Simulation summary

| crystal | symmetry | functional | remark | formation energy from the elements [eV per atom] | experiment |
|---|---|---|---|---|---|
| trigonal Ca<sub>2</sub>OsO<sub>6</sub> | P-3, no. 147 | SevenNet-l3i5+D3(BJ) (machine-learned potential) | - | -1.88 | - |
| orthorhombic TiRuAuPt | Pmmm, no. 47 | hybrid DFT (HSE06) | doubtful: it includes the strain energy of another functional's geometry | -0.52 | - |
| tetragonal Co<sub>2</sub>GaAl | P4/mmm, no. 123 | DFT-PBEsol | - | -0.48 | - |
| cubic PdCu<sub>4</sub>Bi | F-43m, no. 216 | WC | - | 0.01 | - |
| tetragonal LaNi<sub>2</sub>Ga<sub>2</sub> | I4/mmm, no. 139 | DFT (r2SCAN) | - | -0.55 | - |
| RuSi | Cmcm | DFT-PBEsol | - | -0.13 | RuSi (phase not stated): formation enthalpy -84.098 kJ/mol |
| tetragonal Ti<sub>2</sub>Rh<sub>2</sub>AsP | P-4m2, no. 115 | RPA@r2SCAN | - | -0.93 | - |
| trigonal Ti<sub>6</sub>In<sub>2</sub>N | P-3m1, no. 164 | vdW-DF2 | - | -0.44 | - |
| orthorhombic NbPd<sub>2</sub> | Cmcm, no. 63 | DFT (LDA) | doubtful: it includes the strain energy of another functional's geometry | -0.42 | - |
| hexagonal SrAgBi | P-6m2, no. 187 | rMS-RPBEl | doubtful: it includes the strain energy of another functional's geometry | -0.60 | - |
| tetragonal CaLaZn | I4mm, no. 107 | rMS-RPBEl | - | -0.15 | - |
| rhombohedral Hg<sub>7</sub>S<sub>5</sub>Te<sub>2</sub> | R3m, no. 160 | DFT-PBEsol | - | -0.15 | - |